Simulation summary

freestanding ZrO$_{2}$ membrane with ($\bar{1}$11) faces and 5 cation layers, derived from the monoclinic P21/c polymorph, bare 1×2 slab / r2SCAN+rVV10 (remark: not checked against measurements) / mean cation q$_{Bader}$ (cation layer 1 from the surface, two-face average) 2.64 e / mean cation q$_{Bader}$ (cation layer 2 from the surface, two-face average) 2.68 e / mean cation q$_{Bader}$ (cation layer 3 from the surface, two-face average) 2.67 e
freestanding (10$\bar{1}$0)-oriented film of wurtzite GaN (P63mc, 6 cation layers thick), 2×1 in-plane cell, uptake of 5 H$_{2}$O per face per 33 Å² / r2SCAN+rVV10 (remark: not checked against measurements) / mean cation q$_{Bader}$ (cation layer 1 from the surface, two-face average) 1.72 e / mean cation q$_{Bader}$ (cation layer 2 from the surface, two-face average) 1.62 e / mean cation q$_{Bader}$ (cation layer 3 from the surface, two-face average) 1.62 e
free-standing (100) slab of polar orthorhombic (Pca21) HfO$_{2}$ with 6 cation layers, unpassivated film, in-plane lattice biaxially strained by +1.5%, c is the polar axis / r2SCAN+rVV10 (remark: not checked against measurements; it may have no barrier to the lower form; only metastable) / mean cation q$_{Bader}$ (cation layer 1 from the surface, two-face average) 2.59 e / mean cation q$_{Bader}$ (cation layer 2 from the surface, two-face average) 2.66 e / mean cation q$_{Bader}$ (cation layer 3 from the surface, two-face average) 2.67 e
a free-standing (011) film of 8 cation layers cut from polar orthorhombic (Pca21) Hf0.5Zr0.5O2, polar axis c, Hf and Zr in alternate planes, at -1.5% biaxial strain, bare, faces named by its polarization as cut / r2SCAN+rVV10 (remark: not checked against measurements; the film left that phase as it relaxed, and what it became depends on the search) / average cation Bader charge in cation layer 1 (counted from the positive polar surface) 2.61 e / average cation Bader charge in cation layer 2 (counted from the positive polar surface) 2.64 e / average cation Bader charge in cation layer 3 (counted from the positive polar surface) 2.65 e / average cation Bader charge in cation layer 4 (counted from the positive polar surface) 2.66 e / average cation Bader charge in cation layer 5 (counted from the positive polar surface) 2.66 e / average cation Bader charge in cation layer 6 (counted from the positive polar surface) 2.65 e
10-cation-layer rutile (P42/mnm) GeO$_{2}$(100) slab in vacuum, uncovered surfaces / r2SCAN+rVV10 (remark: not checked against measurements) / mean cation q$_{Bader}$ (cation layer 1 from the surface, two-face average) 2.45 e / mean cation q$_{Bader}$ (cation layer 2 from the surface, two-face average) 2.58 e / mean cation q$_{Bader}$ (cation layer 3 from the surface, two-face average) 2.59 e / mean cation q$_{Bader}$ (cation layer 4 from the surface, two-face average) 2.59 e / mean cation q$_{Bader}$ (cation layer 5 from the surface, two-face average) 2.59 e
free-standing (001) nanosheet of β-Ga$_{2}$O$_{3}$ (C2/m) containing 6 layers of cations, indexed on a 12.2 × 3.0 × 5.8 Å cell, 2×1 cell, with 1 × (O replaced by 2 F) on each face per 37 Å² cell / r2SCAN+rVV10 (remark: not checked against measurements) / mean cation q$_{Bader}$ (cation layer 1 from the surface, two-face average) 1.95 e / mean cation q$_{Bader}$ (cation layer 2 from the surface, two-face average) 1.95 e / mean cation q$_{Bader}$ (cation layer 3 from the surface, two-face average) 1.95 e
a free-standing (001) film of 6 cation layers cut from θ (C2/m) Al2O3, indexed on a 11.8 × 2.9 × 5.6 Å cell, 2×1 cell, with 2 H2O taken up on each face per 34 Å² cell / r2SCAN+rVV10 (remark: not checked against measurements) / mean cation q$_{Bader}$ (cation layer 1 from the surface, two-face average) 2.50 e / mean cation q$_{Bader}$ (cation layer 2 from the surface, two-face average) 2.50 e / mean cation q$_{Bader}$ (cation layer 3 from the surface, two-face average) 2.50 e
a free-standing (0001) film of 3 cation layers cut from wurtzite (P63mc) ZnO, bare, faces named by its polarization as cut / r2SCAN+rVV10 (remark: not checked against measurements; the film left that phase as it relaxed, and what it became depends on the search) / average cation Bader charge in cation layer 1 (counted from the positive polar surface) 1.27 e / average cation Bader charge in cation layer 2 (counted from the positive polar surface) 1.28 e / average cation Bader charge in cation layer 3 (counted from the positive polar surface) 1.27 e
4-cation-layer rutile (P42/mnm) TiO$_{2}$(110) slab in vacuum, 2×1 in-plane cell, uptake of 1 NH$_{3}$ per face per 38 Å² / r2SCAN+rVV10 (remark: not checked against measurements) / mean cation q$_{Bader}$ (cation layer 1 from the surface, two-face average) 2.32 e / mean cation q$_{Bader}$ (cation layer 2 from the surface, two-face average) 2.35 e
a free-standing (110) film of 10 cation layers cut from rock salt (Fm-3m) MgO, 2×2 cell, with 2 NH3 taken up on each face per 50 Å² cell / r2SCAN+rVV10 (remark: not checked against measurements) / mean cation q$_{Bader}$ (cation layer 1 from the surface, two-face average) 1.66 e / mean cation q$_{Bader}$ (cation layer 2 from the surface, two-face average) 1.67 e / mean cation q$_{Bader}$ (cation layer 3 from the surface, two-face average) 1.67 e / mean cation q$_{Bader}$ (cation layer 4 from the surface, two-face average) 1.67 e / mean cation q$_{Bader}$ (cation layer 5 from the surface, two-face average) 1.67 e
free-standing (01-11) film of 4 cation layers cut from hexagonal (P-3m1) La2O3, indexed with a = 3.9 Å, b = 3.9 Å, c = 6.1 Å, no adsorbates / r2SCAN+rVV10 (remark: not checked against measurements) / mean cation q$_{Bader}$ (cation layer 1 from the surface, two-face average) 2.07 e / mean cation q$_{Bader}$ (cation layer 2 from the surface, two-face average) 2.08 e